1. gamma′-Ni₃Al, Re(Ni) center, 1 in 24: GGA-PBEsol density of states within about 0.4 eV of the Fermi level 0.954 states/eV per atom, net spin moment of the cell 0.000 μB, largest spin moment on one atom 0.000 μB, spin polarisation near the Fermi level -3.53 %